| crystal | space group | functional | remark | net magnetization [μB/atom] |
|---|---|---|---|---|
| ScMo2 | Fd-3m, #227 | r²SCAN | - | 0.0 |
| TaAl5 | P6322, #182 | rev-vdW-DF2 | - | 0.0 |
| ThTi2O6 (thorium titanate) | C2/m, #12 | r2SCAN+rVV10 | - | 0.0 |
| Ni7Ga | Fm-3m, #225 | r²SCAN | - | 0.5 |
| LaAu3In4 | P4/mmm, #123 | GGA-PBEsol | - | 0.0 |
| NdTh | R-3m, #166 | r2SCAN+rVV10 | 4f moments left out | 0.0 |
| Au3GeP7 | P21/m, #11 | r²SCAN | - | 0.0 |
| FeNi8 | I4/mmm | r²SCAN | - | 1.0 |
| Ni2(TeO3)Cl2 | P21/m | r2SCAN+U | - | 0.0 |
| LiBiSn3Te5 | R3m, #160 | HSE | - | 0.0 |
| Zr5NiSn3 | P63/mcm, #193 | r²SCAN | - | 0.0 |
| Ca2Cu6As5 | I4/mmm, #139 | r²SCAN | - | 0.0 |